Computed values

Task: estimate the r2SCAN result for MnCo2GaN in P4/mmm.
Answer: Mn 3d contribution to N(E_F) in states per eV per Mn atom 0.49, Co 3d contribution to N(E_F) in states per eV per Co atom 0.82, Ga 4s contribution to N(E_F) in states per eV per Ga atom 0.069, Ga 4p contribution to N(E_F) in states per eV per Ga atom 0.15 and N 2p contribution to N(E_F) in states per eV per N atom 0.13

Task: estimate the r2SCAN result for BaCCl2N2Sr in No. 8.
Answer: E(VB) − E(VB−1) 0.00 eV